Compound & Space group & Theory & Remark & net spin moment [Bohr magnetons per atom] \\
\hline
Ni17Rh2O20 & P-1 & r2SCAN+U & - & 0.1 \\
MnZnF$_4$ & P2$_1$/c & r2SCAN+U & - & 0.0 \\
Ga$_{12}$Ni$_{23}$CoSb$_{12}$ & C2/m & r2SCAN+rVV10 & the magnetic order is undecided & 0.0 \\
AgPt$_2$ & P$\bar{3}$m1 & r2SCAN+D4 & - & 0.0 \\
ThCr$_4$Ac$_3$La$_8$N$_{20}$ & P4 & DFT-r2SCAN & - & 0.0 \\
Ag7MgAl7TcF32 & P1 & DFT-r2SCAN & the magnetic order is undecided & 0.1 \\
AlTa$_7$ & Im$\bar{3}$m & DFT-r2SCAN & - & 0.0 \\
Cu2Ti3O7 & P-1 & DFT-r2SCAN & - & 0.0 \\
Mo23Rh4Al3 & P4/nmm & DFT-r2SCAN & - & 0.0 \\
WTa$_6$Cu$_3$O$_{19}$ & P6$_3$/m & DFT-r2SCAN & - & 0.0 \\
TiCa$_2$O$_4$ & I4/mmm & r2SCAN+rVV10 & - & 0.0 \\
Mg5RhPd5Pb & Cmmm & DFT-r2SCAN & - & 0.0 \\
Mg2Ir5ZnB2 & P4/mbm & DFT-r2SCAN & - & 0.0 \\
Pt$_3$Pd$_3$GeSb$_2$ & P$\bar{6}$2m & DFT-r2SCAN & - & 0.0 \\
Sn$_2$ZrHf$_2$Rb$_4$O$_{12}$ & P$\bar{3}$m1 & DFT-r2SCAN & - & 0.0 \\
BiSbSiO$_5$ & P2$_1$ & DFT-r2SCAN & - & 0.0 \\